First-principles data

| crystal | symmetry | system | functional | remark | result |
|---|---|---|---|---|---|
| Cd2 Pb1 S1 Te2 | No. 44 | +1% (001) biaxial strain | DFT (PBEsol) | - | volume 34.4 Å³ per atom |
| Ga5 Ni1 Ta1 Ti1 | No. 123 | in the TiTaNiAl₅ lattice | DFT (PBEsol) | - | elastic constant C13 81.00 GPa; elastic constant C33 213.9 GPa; elastic constant C44 59.14 GPa; largest spin moment on one atom 0.355 μB; Poisson's ratio (Hill average) 0.286; longitudinal speed of sound in a polycrystal 4.918 km/s |
| Ti₂AlN MAX phase | - | - | DFT (r2SCAN) | - | formation energy -1.30 eV per atom |
| La2MnIr4As3 | P-4m2 | - | DFT (LDA) | not the ground state | magnetic moment 0.19 μB per atom |
| In7GaSe4S4 | P3m1 | - | HSE06+D3 | - | theoretical band gap 1.46 eV |
| Mo4 Nb3 Ru2 | No. 164 | - | DFT (PBEsol) | - | Poisson's ratio (Hill average) 0.328; longitudinal speed of sound in a polycrystal 6.130 km/s; transverse speed of sound in a polycrystal 3.104 km/s; elastic Debye temperature 415.1 K |
| Hg2 Se7 Zn5 | No. 119 | - | hybrid DFT (HSE06) | - | theoretical smallest direct gap 1.132 eV; hole mass (harmonic mean over directions) 0.304 m_e |
| C₄H₁₂F₄O₂Se₂Sn₂ | No. 2 | [100] axis strained uniaxially by -2.4% | r2SCAN+D3(BJ) | - | hole mass (harmonic mean over directions) 2.422 m_e |